Fe2CoNi2 (space group R-3m), (10-11) slab, 6.4-Å-thick slab / EAM (force field) / surface formation energy: 1.93 J/m^2
FePt2Au (space group R-3m), (11-20) slab, 4.1-Å-thick slab / DFT-PBEsol / surface formation energy: 2.07 J/m^2
Zr2TiAl (space group Fm-3m), (110) slab, 9.5-Å-thick slab / HSEsol (remark: doubtful: it includes the strain energy of another functional's geometry) / surface formation energy: 1.93 J/m^2
ScGeO (space group P4/nmm), (100) slab, 7.4-Å-thick slab / DFT-r2SCAN / surface formation energy: 1.16 J/m^2
Rb2NiSb2 (space group Cmcm), (100) slab, 11.0-Å-thick slab / SevenNet-0 (machine-learned potential) / surface formation energy: 0.11 J/m^2
V3Ru5 (space group Pbam), (100) slab, 10.4-Å-thick slab / DFT-PBEsol / surface formation energy: 3.31 J/m^2
LaPdSn (space group Pnma), (001) surface, 4.0 Å film / PET-OMAD-S (machine-learned potential) / surface formation energy: 1.10 J/m^2
Zr3Zn4In2 (space group C2/m), (010) slab, 4.4-Å-thick slab / DFT-HSE06 (remark: doubtful: it includes the strain energy of another functional's geometry) / surface formation energy: 1.35 J/m^2